{"formula": "water-induced Si–O bond scission in aqueous Si(OSiH3)2(OH)-OSiH3 (a molecular model of SiO2)", "case": "associative route in pure H₂O, 3 explicit waters in addition to the reactants", "xc": "LC-ωPBE-D3(BJ)/SMD//B3LYP-D4", "remark": "this method missed its lab check", "Gibbs energy of the reactant complex relative to the separated reactants (25 °C) [kJ/mol]": 17.6, "Gibbs energy of the first transition state relative to the separated reactants (Si-O forms, 25 °C) [kJ/mol]": 60.3, "Gibbs energy of the first intermediate relative to the separated reactants (adduct, 25 °C) [kJ/mol]": 53.2, "Gibbs energy of the second intermediate relative to the separated reactants (adduct, 25 °C) [kJ/mol]": 82.1, "Gibbs energy of the third intermediate relative to the separated reactants (adduct, 25 °C) [kJ/mol]": 71.5, "Gibbs energy of the fourth transition state relative to the separated reactants (Si-O breaks, 25 °C) [kJ/mol]": 79.6}
{"formula": "amorphous indium zinc oxide (In:Zn = 1:2 in atomic ratio) with interstitial hydrogen", "case": "structure 2, 156 atoms per cell, EF = EC, μ = ½E(H2)", "xc": "DFT (r2SCAN)", "remark": "a learned potential made the glass; not checked against measurements", "formation energy at the most stable site (charge -1, counting only the hydride at -1) [eV]": 1.09, "formation energy at the most stable site (charge -1, as a hydroxyl beside two trapped electrons) [eV]": 0.38}